{"compound": "Ti5VRh6", "space_group": "Immm, no. 71", "system": "(001) surface, 12.1 Å film", "method": "HISS", "work function φ [eV]": 4.33}
{"compound": "Ti2Pt3Zn", "space_group": "C2/m", "system": "(100) surface, 12.3 Å film", "method": "LDA", "work function φ [eV]": 3.96}
{"compound": "EuRhSi3", "space_group": "I4mm, no. 107", "system": "(100) surface, 6.2 Å film", "method": "PBEsol", "work function φ [eV]": 4.00}
{"compound": "Y5Ag", "space_group": "P4/mmm, no. 123", "system": "(110) surface, 7.5 Å film", "method": "PBEsol", "work function φ [eV]": 3.00}